First-principles data

USi2(1 0 0) slab (space group I41/amd), 7.7 Å slab by GGA-PBEsol => DOS near EF (about ±0.2 eV) 2.403 states/eV per atom